Calculations on PmSmTb2N4 [P2/m] with HSE06 (remark: 4f levels left out) yield a computed E_g^dir of 0.69 eV. Calculations on monoclinic Zn2CaK2Se4 [C2/m, No. 12] with r2SCAN+rVV10 shifted to the HSE06 gap yield a static refractive index n(0) of 2.21, an electronic part of the relative permittivity (ε_el) of 4.87, a refractive index at a wavelength of 589 nm of 2.32, a birefringence Δn at long wavelengths of 0.050, a Δn(589 nm) of 0.055 and an Abbe number (ν_d) of 13. With r2SCAN, we obtain for monoclinic Pt4Pd3V [C2/m, No. 12] a bulk modulus of 229 GPa. With r2SCAN, we obtain for orthorhombic MnSiON [Pca21, No. 29] a theoretical density of 4.19 g/cm³.